DFT results

Task: estimate the PBEsol result for ScYLi2S4 (P2/m).
Answer: compression modulus 56 GPa

Q: What does r2SCANh give for InKTe2 (I-4m2)?
A: The theoretical smallest valence-to-conduction band gap at the same k-point is 1.714 eV.

Task: estimate the HSE06 result for SnAg2BeSe4 (I-42m) (on the lattice of BeAg2SnS4).
Answer: theoretical VBM–CBM gap 0.95 eV

Q: What does r2SCAN give for BaMgPH (P63mc)?
A: The theoretical smallest valence-to-conduction band gap at the same k-point is 1.916 eV.